First-principles data

Compound; Symmetry; Case; Theory; Remark; Harmonic wavenumber [cm-1]
(0001) surface of β-Si₃N₄ bearing 6.0 OH and 6.0 NH per square nanometer; -; "band of the Si-O stretch of O bonded to Hf and Si (mixed with the Hf-O stretch of O bonded to Hf and Si; one mode per cell) at the reacting site after the step O-H* + HfCl4 → O-HfCl3* + HCl, supercell cross-section 1.5 nm²"; rev-vdW-DF2; "such values missed their lab check in r2SCAN+rVV10; the product may have lower forms"; 979
polar orthorhombic HfO₂; Pca2₁; defect pair of O-site N and Hf-site Ta, charge +2, at a 3-fold site of O, C1 symmetry, local vibrational mode: the only one; PBEsol at r²SCAN's lattice; "its lab check passed, but had no case like this; may lie within the host's longitudinal optical band"; 817